1. Al(111) on NaF(110) (rock salt structure): r²SCAN+rVV10 with HSE06 band edges n-type Schottky barrier height 1.78 eV
2. fcc gold (111) on top of paraelectric barium aluminate (0001): r²SCAN+rVV10 (remark: this method failed a lab check: work of separation) work per unit area to separate the interface into two free surfaces 0.999 J m-2